First-principles data

formula	system	method	remark	result
non-crystalline HfO2 carrying 6.7 fluorine atoms per nm² of surface	F atom (bonded to Hf of the surface) of reacted F2 (split into 2 × F (on Hf)), coverage 0.84 per nm²	HSE06 ΔSCF on r2SCAN+rVV10 geometries	its lab check passed, but had no case like this; one small patch, and a learned potential made the glass; the surface is metastable, as it has a lower form; other products may be lower	F 1s binding energy (referenced to the vacuum level of the adsorbate-free surface, calibrated to one measured line) 689.06 eV
clean AlN(10-10)	F atom (in C5H2F5O2; bonded to C; one of 4 alike) of reacted hexafluoroacetylacetone (enol) (split into C5H2F5O2 (on Al and N) and F (on Al)), coverage 1.08 per nm²	r2SCAN ΔSCF on r2SCAN+rVV10 geometries	its lab check passed, but had no case like this; other products may be lower	F 1s binding energy (referenced to the vacuum level of the adsorbate-free surface, calibrated to one measured line) 693.42 eV
(101) face of alpha-cristobalite SiO2 with 2.4 O-bound trimethylsilyl groups and 2.4 OH groups per square nanometre	F atom (in a molecule with no bond to the surface; bonded to Cl; accepting an H bond from O; one of 2 alike) of intact adsorbed ClF3, coverage 0.61 per nm²	HSE06 ΔSCF on r2SCAN+rVV10 geometries	its lab check passed, but had no case like this; one of several forms of this termination; at best metastable, as a reacted form is lower	F 1s binding energy (referenced to the vacuum level of the adsorbate-free surface, calibrated to one measured line) 690.12 eV
adsorbate-free wurtzite-type ZnO(10-10)	F atom (in ClF2; bonded to Cl) of reacted ClF3 (split into ClF2 (on O and Zn) and F (on Zn)), coverage 0.75 per nm²	r2SCAN ΔSCF on r2SCAN+rVV10 geometries	its lab check passed, but had no case like this; other products may be lower; less sure, as electrons probably drifted into a level that the hole pulls down	F 1s binding energy (referenced to the vacuum level of the adsorbate-free surface, calibrated to one measured line) 690.30 eV
Cl–Si(111) (one Si–Cl bond per top-layer atom)	F atom (bonded to Si of the surface; F-surface Si 1.64 Å) of reacted F2 (split into 2 × F (on Si)), coverage 0.87 per nm²	r2SCAN ΔSCF on r2SCAN+rVV10 geometries	other products may be lower	F 1s binding energy (referenced to the vacuum level of the adsorbate-free surface, calibrated to one measured line) 691.59 eV
bare (110)-oriented surface of rutile-structured TiO2	F atom (in F4Mo; bonded to Mo; F-Mo 1.91 Å) of reacted MoF6 (split into F4MoO (with O from the slab, on O and Ti) and 2 × F (on Ti)), coverage 0.87 per nm²	HSE06 ΔSCF on r2SCAN+rVV10 geometries	its lab check passed, but had no case like this; other products may be lower	F 1s binding energy (referenced to the vacuum level of the adsorbate-free surface, calibrated to one measured line) 688.94 eV
(0001) surface of 4H-SiC with every top-layer Si atom terminated by a single OH	F atom (in F5W; bonded to W; accepting an H bond from O; one of 4 alike) of the adsorbed product of the step O-H* + WF6 → O-WF5* + HF, coverage 1.02 per nm²	HSE06 ΔSCF on r2SCAN+rVV10 geometries	its lab check passed, but had no case like this; an idealized termination; the product may have lower forms; less sure, as electrons probably drifted into a level that the hole pulls down	F 1s binding energy (referenced to the vacuum level of the adsorbate-free surface, calibrated to one measured line) 690.92 eV
a-Al2O3-coated a-InGaZnO4	added F atom (bonded to 2 Al at 1.85 to 2.01 Å with an angle of 152°; 4.9 Å into the amorphous Al2O3 from the interface) at an O vacancy with added 2 F (charge 0; 2.4 Å into the amorphous Al2O3 from the interface) in a stack	PBEsol ΔSCF on HSE06 geometries	atoms' shifts narrowly missed their lab check; one small model of the interface	core-level F 1s binding energy (on a scale that puts the mean O 1s line of the amorphous Al2O3 at 531 eV, calibrated to one measured line of each element) 685.17 eV
hydroxylated monoclinic ZrO2(-111), with 4.5 bridging OH per nm²	F atom (bonded to Zr of the surface) of intact adsorbed ClF3, coverage 0.75 per nm²	r2SCAN ΔSCF on r2SCAN+rVV10 geometries	its lab check passed, but had no case like this; at best metastable, as a reacted form is lower	F 1s binding energy (referenced to the vacuum level of the adsorbate-free surface, calibrated to one measured line) 688.78 eV
bare (110)-oriented surface of rutile-structured SnO2	F atom (in F5Mo; bonded to Mo; F-Mo 1.82 Å; one of 3 alike) of reacted MoF6 (split into F5Mo (on O and Sn) and F (on Sn)), coverage 0.78 per nm²	PBEsol ΔSCF on r2SCAN+rVV10 geometries	its lab check passed, but had no case like this; other products may be lower; less sure, as electrons probably drifted into a level that the hole pulls down	F 1s binding energy (referenced to the vacuum level of the adsorbate-free surface, calibrated to one measured line) 691.74 eV
clean Al(111)	F atom (bonded to Mo; F-Mo 1.86 Å; one of 2 alike) of intact adsorbed MoF6, coverage 0.91 per nm²	PBEsol ΔSCF on r2SCAN+rVV10 geometries	its lab check passed, but had no case like this; at best metastable, as a reacted form is lower; a charge-transfer final state, so the main line may lie higher	F 1s core-level binding energy (CLBE, Fermi-level reference, aligned to one measured peak) 683.83 eV
orthorhombic-phase Hf0.5Zr0.5O2 layer contacted on both sides by tungsten (001)	added F atom (bonded to 2 Hf at 2.17 to 2.24 Å and 1 W at 2.20 Å; 2.1 Å into the orthorhombic Hf0.5Zr0.5O2 from the electrode's outer plane that the polarization points towards) at F on O's site (2.1 Å into the orthorhombic Hf0.5Zr0.5O2 from the electrode's outer plane that the polarization points towards) in a stack	LAK ΔSCF on r2SCAN geometries	atoms' shifts narrowly missed their lab check; one small model of the interface; the oxide's binding energies are probably too high	F 1s XPS peak position in binding energy (EF = 0, calibrated to one measured peak) 686.35 eV
distorted form of the adsorbate-free c-TaN(100) surface	F atom (in CF2; bonded to C; one of 2 alike) of reacted CF3 (split into CF2 (on Ta) and F (on Ta)), coverage 0.65 per nm²	r2SCAN ΔSCF on r2SCAN+rVV10 geometries	its lab check passed, but had no case like this; the thin slab distorts; the surface is metastable, as it has a lower form; the slab is probably too thin, so it may be 0.4 eV off; other products may be lower	F 1s core-level binding energy (CLBE, Fermi-level reference, aligned to one measured peak) 685.42 eV
clean GaN(10-10)	F atom (in F5W; bonded to W; F-W 1.88 Å) of the adsorbed product of the step WF6 → WF5* + F*, coverage 1.01 per nm²	HSE06 ΔSCF on r2SCAN+rVV10 geometries	its lab check passed, but had no case like this; the product may have lower forms; less sure, as electrons probably drifted into a level that the hole pulls down	F 1s binding energy (referenced to the vacuum level of the adsorbate-free surface, calibrated to one measured line) 689.54 eV
clean MgO(100)	F atom (bonded to C, and to Mg of the surface; F-C 1.52 Å, F-surface Mg 2.08 Å) of intact adsorbed hexafluorobutadiene, coverage 0.71 per nm²	HSE06 ΔSCF on r2SCAN+rVV10 geometries	its lab check passed, but had no case like this; at best metastable, as a reacted form is lower	F 1s binding energy (referenced to the vacuum level of the adsorbate-free surface, calibrated to one measured line) 690.11 eV
Ru(0001), with a full layer of H in fcc hollows	F atom (bonded to C; one of 2 alike) of intact adsorbed CF2, coverage 0.99 per nm²	r2SCAN ΔSCF on r2SCAN+rVV10 geometries	its lab check passed, but had no case like this; at best metastable, as a reacted form is lower; a bond of the surface opens	F 1s core-level binding energy (CLBE, Fermi-level reference, aligned to one measured peak) 685.75 eV
Si0.5Ge0.5(100) slab with one Si-bound OH and one Ge-bound H per dimer, alternating between the two sides of the row	F atom (in C4F6; bonded to C; F-C 1.39 Å; one of 3 alike) of reacted hexafluorobutadiene (inserted into a surface Ge-Si bond), coverage 0.82 per nm²	PBEsol ΔSCF on r2SCAN+rVV10 geometries	its lab check passed, but had no case like this; one random arrangement of the alloy; other products may be lower	F 1s binding energy (referenced to the vacuum level of the adsorbate-free surface, calibrated to one measured line) 691.20 eV
clean GaAs(110)	F atom (bonded to W; one of 6 alike) of intact adsorbed WF6, coverage 0.74 per nm²	HSE06 ΔSCF on r2SCAN+rVV10 geometries	its lab check passed, but had no case like this; less sure, as electrons probably drifted into a level that the hole pulls down	F 1s binding energy (referenced to the vacuum level of the adsorbate-free surface, calibrated to one measured line) 690.07 eV
(001)-oriented monoclinic HfO2 on amorphous SiO2	added F atom (bonded to 1 Si at 1.57 Å; 1.5 Å into the amorphous SiO2 from the interface) at an O vacancy with added 2 F (charge 0; 0.1 Å into the amorphous SiO2 from the interface) in a stack	HSE06 ΔSCF	atoms' shifts narrowly missed their lab check; one small model of the interface; atoms move off their sites	core-level F 1s binding energy (from the valence band maximum of monoclinic HfO2, calibrated to one measured line) 683.26 eV
pristine β-Si3N4(0001)	F atom (in C2F3; bonded to C; F-C 1.31 Å) of reacted hexafluorobutadiene (split into C2F3 (on N and Si), C2F2 (on N and Si) and F (on Si)), coverage 0.67 per nm²	PBEsol ΔSCF on r2SCAN+rVV10 geometries	its lab check passed, but had no case like this; the surface is metastable, as it has a lower form; other products may be lower; less sure, as electrons probably drifted into a level that the hole pulls down	F 1s binding energy (referenced to the vacuum level of the adsorbate-free surface, calibrated to one measured line) 693.57 eV
clean C54-TiSi2(001) slab	F atom (bonded to C; one of 2 alike) of intact adsorbed CF3, coverage 0.64 per nm²	PBEsol ΔSCF on r2SCAN+rVV10 geometries	its lab check passed, but had no case like this; the thin slab distorts; the surface is metastable, as it has a lower form	F 1s core-level binding energy (CLBE, Fermi-level reference, aligned to one measured peak) 687.97 eV
clean Pt(111)	F atom (in F5W; bonded to W; F-W 1.86 Å; one of 4 alike) of the adsorbed product of the step WF6 → WF5* + F*, coverage 0.94 per nm²	PBEsol ΔSCF on r2SCAN+rVV10 geometries	its lab check passed, but had no case like this; the program warned about the relaxation's electronic state; the product may have lower forms	F 1s core-level binding energy (CLBE, Fermi-level reference, aligned to one measured peak) 684.04 eV
0.25 ML O(fcc)/Ir(111)-(2×2)	F atom (bonded to Si, and to Ir of the surface) of intact adsorbed SiMe3F, coverage 0.98 per nm²	RPBE ΔSCF on r2SCAN+rVV10 geometries	its lab check passed, but had no case like this	F 1s core-level binding energy (CLBE, Fermi-level reference, aligned to one measured peak) 685.42 eV